{"compound": "ZrAlB4", "space_group": "Pmmm", "system": "1 + 1 superlattice", "method": "r2SCAN meta-GGA", "mean distance from Al to its 12 nearest neighbours [Å]": 2.454}